According to r2SCAN, polar orthorhombic (Pca21) Hf0.5Zr0.5O2 with Sr on 6.25% of the cation sites and compensating vacancies on 3.12% of the O sites (clamped to the polar phase's (001) plane at +2% biaxial strain, in its own lowest orientation, one quasi-random Hf15Zr15Sr2O62 cell) (remark: not checked against measurements) has a smallest pseudocubic lattice constant of 5.013 Å, a b_pc (a_pc ≤ b_pc ≤ c_pc) of 5.159 Å and a long-axis lattice parameter of the pseudocubic cell of 5.396 Å. According to HSE06, tetragonal Hf₀.₅Zr₀.₅O₂:Si,Ce (P42/nmc, 3.12% Si and 3.12% Ce relative to all cations) (unstressed, disorder represented by a single Hf₁₅Zr₁₅SiCeO₆₄ quasirandom cell) (remark: not checked against measurements; the tetragonal cell is distorted, and is tetragonal only on average) has a smallest pseudocubic lattice constant of 5.076 Å, a b_pc (a_pc ≤ b_pc ≤ c_pc) of 5.092 Å and a long-axis lattice parameter of the pseudocubic cell of 5.226 Å. According to PBEsol, antipolar o-Hf₀.₅Zr₀.₅O₂ (Pbca) (ε_xx = ε_yy = 0% referred to the polar phase's (101) plane, this phase's own lowest-energy orientation, one SQS realization, Hf₁₆Zr₁₆O₆₄) (remark: not checked against measurements) has a smallest pseudocubic lattice constant of 5.034 Å, a b_pc (a_pc ≤ b_pc ≤ c_pc) of 5.055 Å and a long-axis lattice parameter of the pseudocubic cell of 5.227 Å. According to LDA, Ti-doped antipolar orthorhombic Pbca Hf₀.₂₅Zr₀.₇₅O₂ with 6.25% of the cation sites occupied by Ti (unstressed, disorder represented by a single Zr₂₃Hf₇Ti₂O₆₄ quasirandom cell) (remark: not checked against measurements) has a smallest pseudocubic lattice constant of 4.957 Å, a b_pc (a_pc ≤ b_pc ≤ c_pc) of 5.008 Å and a long-axis lattice parameter of the pseudocubic cell of 5.186 Å.